[DFT-r2SCAN] Ta₂Al in Fmmm, orthorhombic: total EPC strength λ = 0.520, 300 K electron mean free path = 6.199 nm
[DFT-PBEsol] YZr3N4 in Cmmm: total EPC strength λ = 0.569, 300 K electron mean free path = 6.759 nm
[DFT-PBEsol] delafossite PtCoO₂, +1.5% shear strain between [1-100] and [11-20]: total EPC strength λ = 0.066, 300 K electron mean free path = 54.94 nm
[DFT-r2SCAN] Cu in Fm-3m, +1% biaxial strain in the (110) plane: total EPC strength λ = 0.130, 300 K electron mean free path = 39.41 nm [expt.: unstrained Cu (Fm-3m): electron–phonon coupling constant = 0.08 (femtosecond pump-probe reflectivity)]
[DFT-r2SCAN] TiNiSi in C2/m: total EPC strength λ = 0.429, 300 K electron mean free path = 3.489 nm
[DFT-r2SCAN] V₂WGe₂Si₄ in C222, orthorhombic: total EPC strength λ = 0.275, 300 K electron mean free path = 7.435 nm
[DFT-r2SCAN] V₄CN₃ in Pmm2, orthorhombic: total EPC strength λ = 0.347, 300 K electron mean free path = 4.118 nm
[DFT-r2SCAN] TaV₂CN₂ in Cm, monoclinic: total EPC strength λ = 0.509, 300 K electron mean free path = 2.772 nm
[DFT-r2SCAN] NbIr₇ in Fm3̄m, cubic: total EPC strength λ = 0.527, 300 K electron mean free path = 6.450 nm
[DFT-PBEsol] Zr₃TaC₄ in Cmmm, orthorhombic: total EPC strength λ = 0.390, 300 K electron mean free path = 9.569 nm
[DFT-r2SCAN] TiMo₂Sb in Ama2, orthorhombic: total EPC strength λ = 0.517, 300 K electron mean free path = 4.039 nm
[DFT-r2SCAN] TaZrMo₂P₄ in Amm2, orthorhombic: total EPC strength λ = 0.189, 300 K electron mean free path = 9.825 nm
[DFT-PBEsol] Mo₅Sn in Cmmm, orthorhombic: total EPC strength λ = 0.718, 300 K electron mean free path = 2.764 nm
[DFT-PBEsol] W₂Ru₃Al₃ in Amm2, orthorhombic (remark: doubtful): total EPC strength λ = 0.359, 300 K electron mean free path = 3.437 nm
[DFT-PBEsol] RuIr₂ in Cmcm, orthorhombic, on the lattice of RuCu2: total EPC strength λ = 0.399, 300 K electron mean free path = 8.918 nm
[DFT-r2SCAN] TiMo2Ru in Immm: total EPC strength λ = 0.432, 300 K electron mean free path = 8.968 nm